Simulation summary

YHBrI (P3̄m1, trigonal), sheet, number of layers: 1; r2SCAN+D3(BJ); electron band mass: 2.45 m_e
Mg8SiGe3O16 (Pm); r2SCAN; mean atomic volume: 11 Å^3/atom
zincite (ZnO); PBEsol; optical absorption threshold at 10 per micron: 2.336 eV; optical reflectance for 589 nm light: 14.53 %; n at 589 nm: 2.161; absorption index k at 589 nm: 0.349; n at 193 nm: 2.067; absorption index k at 193 nm: 0.542; vs measured: refractive index = 2.029 (at 589 nm)
RbSbF3Br (P-1), (010) surface, 20.4 Å film; r2SCAN; E_vac − E_VBM: 6.1 eV